DFT results

compound  symmetry  functional  calculated band gap [eV]
Lu4Be3O9  P21/c  r2SCAN0  6.65
TlGa5Te8  P2  r2SCAN+rVV10  0.55
trigonal In₂SnTe₂Se₂  P-3m1  HSE06  0.68
cubic Sc₄C₃  I-43d  GW (G0W0 from r2SCAN)  1.04
C1b MgAgAs  -  PBEsol  0.00
Ag2BeSnTe4  I-4  HSE06+D3  1.22
rhombohedral MgIn₂Se₄  R-3m  HSE06  1.29
orthorhombic Ba₂Ta₂O₇  Cmcm  r²SCAN  3.46